Computed values

Task: estimate the rev-vdW-DF2 result for Pt3SSe5 (P3m1) (-0.5% uniaxial strain along [11-20]).
Answer: volume 21 Å³/atom

Task: estimate the GGA-PBEsol result for Sc4InN5 (R-3m) (+3% biaxial strain in the (0001) plane) (remark: doubtful).
Answer: energy relative to the unstrained cell 28.09 meV/atom